Computed values

1. the reaction Ir(C2H4)2(acac)* → Ir(CH3C(O)CC(CH3)O)(C2H4)2* + H* on Ir(111) precovered with 5.6 NH per nm², 1.61 nm² cell, acac: acetylacetonate: optB88-vdW//rev-vdW-DF2 (remark: the same calculation in rev-vdW-DF2 missed its lab check on clean surfaces' barriers; the layer has a lower arrangement that the search missed; the layer rearranges into a higher form than its reference, and a lower one may exist; the search may have missed a lower arrangement of the layer) E_TS − E_IS, with the adsorbed reactant as initial state 1.36 eV, E_a,app (from the gas-phase reactant) -0.05 eV, TS energy shift, covered minus clean surface, gas-referenced 1.65 eV